{"compound": "cubic Sc2O3", "space_group": "Ia-3", "system": "Au atom occupying a Sc lattice site (Au_Sc), at the 24d position, 6 × O at ⟨d⟩ = 2.12 Å", "method": "r2SCAN meta-GGA", "Au–O nearest-neighbour bond length for charge +1 [Å]": 2.00, "Au displacement from the ideal lattice site, charge state +1 [Å]": 0.08, "Au–O nearest-neighbour bond length for charge -2 [Å]": 2.02, "Au displacement from the ideal lattice site, charge state -2 [Å]": 1.09}
{"compound": "tetragonal perovskite BaTiO3", "system": "Au at an interstitial site (Au_i)", "method": "DD-RSH-CAM", "remark": "the perfect host is probably unstable at 0 K; this charge state isn't settled", "Au–O nearest-neighbour bond length for charge +3 [Å]": 1.96, "Au–O nearest-neighbour bond length for charge +1 [Å]": 1.95}
{"compound": "YAG (Y3Al5O12)", "system": "Au atom occupying an Al lattice site (Au_Al), at the 24d position, 4 × O at ⟨d⟩ = 1.77 Å", "method": "HSE06 hybrid DFT", "remark": "this charge state isn't settled", "Au–O nearest-neighbour bond length for charge +4 [Å]": 1.91, "Au displacement from the ideal lattice site, charge state +4 [Å]": 1.14, "Au–O nearest-neighbour bond length for charge +1 [Å]": 1.91, "Au displacement from the ideal lattice site, charge state +1 [Å]": 0.72, "Au–O nearest-neighbour bond length for charge 0 [Å]": 1.90, "Au displacement from the ideal lattice site, charge state 0 [Å]": 0.76}
{"compound": "rutile GeO2", "space_group": "P42/mnm", "system": "Au at an interstitial site (Au_i)", "method": "DD-RSH-CAM", "Au–O nearest-neighbour bond length for charge +5 [Å]": 1.89, "Au–O nearest-neighbour bond length for charge +4 [Å]": 1.88, "Au–O nearest-neighbour bond length for charge +3 [Å]": 1.87, "Au–O nearest-neighbour bond length for charge +2 [Å]": 1.92, "Au–O nearest-neighbour bond length for charge +1 [Å]": 1.96}
{"compound": "rhombohedral YOF", "system": "Au atom occupying an Y lattice site (Au_Y)", "method": "r2SCAN meta-GGA", "remark": "this charge state isn't settled", "Au–O nearest-neighbour bond length for charge +4 [Å]": 1.95, "Au displacement from the ideal lattice site, charge state +4 [Å]": 0.12, "Au–O nearest-neighbour bond length for charge +3 [Å]": 1.95, "Au displacement from the ideal lattice site, charge state +3 [Å]": 0.13, "Au–O nearest-neighbour bond length for charge +1 [Å]": 1.94, "Au displacement from the ideal lattice site, charge state +1 [Å]": 1.00}